Simulation summary

Be6S5O (space group P31m) by r2SCAN → min. optical phonon freq. at Γ (imag. as negative) 182.6 1/cm, average electronic part of the relative permittivity 4.875, n_avg (long-wavelength limit, mean over directions) 2.208, signed birefringence (nε − nω) 0.019
Sn4Te3Se (space group C2) by r2SCAN → min. optical phonon freq. at Γ (imag. as negative) -68.57 1/cm
tungstic oxide (space group Im-3) by PBEsol → min. optical phonon freq. at Γ (imag. as negative) -271.8 1/cm
Zn2ScPd2 (space group C2/m) by PBEsol → min. optical phonon freq. at Γ (imag. as negative) 86.11 1/cm
B1 cadmium selenide, ε_biax = -1.2% in the (110) plane by vdW-DF-cx → min. optical phonon freq. at Γ (imag. as negative) 101.7 1/cm
Ga2Al4PNAs4 (space group Cm), +1.5% shear strain between [001] and [010] by HSE06 → min. optical phonon freq. at Γ (imag. as negative) 82.07 1/cm
Co4Ni2AlIn5 (space group I4/mmm) by PBEsol → min. optical phonon freq. at Γ (imag. as negative) 89.88 1/cm
Zr2TiCu2In3 (space group Amm2) by PET-OMat-S (machine-learned potential) → min. optical phonon freq. at Γ (imag. as negative) 67.67 1/cm
YSc2InN4 (space group I4/mmm) by PET-MAD-S 1.6 (machine-learned potential) → min. optical phonon freq. at Γ (imag. as negative) 161.9 1/cm
Sn4Se3Te (space group R-3m) by optB88-vdW → min. optical phonon freq. at Γ (imag. as negative) -53.50 1/cm
strontium metavanadate (space group C2/m), at p = 6 GPa by r2SCAN+D3(BJ) → min. optical phonon freq. at Γ (imag. as negative) 108.7 1/cm, average electronic part of the relative permittivity 4.905, n_avg (long-wavelength limit, mean over directions) 2.215
Mg2RuGa3 (space group R-3m), -3% biaxial strain in the (0001) plane by HSE06 → min. optical phonon freq. at Γ (imag. as negative) 55.97 1/cm